r2SCAN+rVV10 predicts that ZnIn2S4 in I-4 has a shear modulus of 21 GPa and a Young's modulus of 54 GPa.

DFT-r2SCAN predicts that Ni₁₂Au₇Ga₄ in No. 12 has a shear modulus of 38 GPa and a Young's modulus of 105 GPa.

r2SCAN+rVV10 gives Ca3Ni2Ge2Se3 in I4/mmm a shear modulus of 28 GPa and a Young's modulus of 73 GPa.

r2SCAN+U gives scheelite-type LuVO4 in I41/a a shear modulus of 67 GPa and a Young's modulus of 177 GPa.

DFT-r2SCAN predicts that PdPt₂Ag₁₂Au₂₁ in No. 47 has a shear modulus of 30 GPa and a Young's modulus of 84 GPa.

DFT-r2SCAN gives YFe3Co2 in P6/mmm a shear modulus of 65 GPa and a Young's modulus of 168 GPa.

DFT-PBEsol gives Ta₇Nb₂Au₄C₆ in No. 10 a shear modulus of 100 GPa and a Young's modulus of 263 GPa.

r2SCAN+rVV10 gives Bi₃ScS₆ in No. 14 a shear modulus of 26 GPa and a Young's modulus of 69 GPa.

r2SCAN+rVV10 gives In₃Nb₂O₄ in No. 164 a shear modulus of 57 GPa and a Young's modulus of 147 GPa.

DFT-PBEsol gives Hf₉C₆As₄ in No. 164 a shear modulus of 106 GPa and a Young's modulus of 268 GPa.

DFT-r2SCAN predicts that monoclinic Ni₄B₃ has a shear modulus of 101 GPa and a Young's modulus of 265 GPa.

r2SCAN+rVV10 gives Ca3Sc8In3S16 in C2/m a shear modulus of 38 GPa and a Young's modulus of 94 GPa.